Simulation summary

Within r²SCAN+rVV10, a (211)-oriented surface of RhSbSe (space group P2₁3, cubic) (remark: may be polar) is found to have a surface energy of 1.51 J/m2.
A (112̄)-oriented surface of AuTi₆O₁₂Cl (space group C2/c, monoclinic) was studied in r2SCAN, where its surface energy equals 0.50 J/m2.
The (130) surface of Al2CS (space group C222) was studied in r2SCAN (remark: may be polar), where its surface energy equals 1.62 J/m2.
Within r2SCAN, the (111) surface of Co2MoAl (space group Fm-3m) is found to have a surface energy of 2.75 J/m2.
A (111)-oriented surface of Sc₃AlO₆ (space group Ia3̄, cubic) was studied in r2SCAN, where its surface energy equals 1.09 J/m2.
A (11̄0)-oriented surface of Nb₃V₇O₂₀ (space group P1, triclinic) was studied in r2SCAN, where its surface energy equals 0.77 J/m2.
Within r2SCAN, the (11-2) surface of AlPa2TaN6 (space group P21/c) is found to have a surface energy of 1.55 J/m2.
A (110)-oriented surface of Si₁₅C₁₆P (space group Pm, monoclinic) was studied in r2SCAN, where its surface energy equals 2.29 J/m2.
Within r2SCAN, the (100) surface of TlAcW2O8 (space group I-4) is found to have a surface energy of 0.68 J/m2.
Within r2SCAN, a (113)-oriented surface of Zr₂AlSi₃ (space group Amm2, orthorhombic) is found to have a surface energy of 1.65 J/m2.
Within r2SCAN, a (101̄0)-oriented surface of V₂W (space group P3̄m1, trigonal) is found to have a surface energy of 2.84 J/m2.
Within r2SCAN, the (10-17) surface of Hf2Zr5B4N4 (space group R-3m) is found to have a surface energy of 2.32 J/m2.
Within PBEsol, a (0001)-oriented surface of Ti₃Cd₂B₄ (space group P3̄m1, trigonal) is found to have a surface energy of 0.97 J/m2.
Within r2SCAN, a (112̄1)-oriented surface of Cu₂SiO₃ (space group P6₃/mmc, hexagonal) (remark: perhaps lowered by a distortion) is found to have a surface energy of 0.65 J/m2.
Within r2SCAN, a (113)-oriented surface of Ni₄B₃ (space group C222₁, orthorhombic) (nonmagnetic calculation) is found to have a surface energy of 2.34 J/m2.
A (011)-oriented surface of CaCdPd₂Sn₄O₁₂ (space group Pmmm, orthorhombic) was studied in r²SCAN+rVV10 (remark: may be polar), where its surface energy equals 1.61 J/m2.